First-principles data

monoclinic ZrSe2Cl2 (space group C2/m, monoclinic) by DFT (r2SCAN) (remark: doubtful: it includes the strain energy of another functional's geometry) -> formation energy -1.5 eV per atom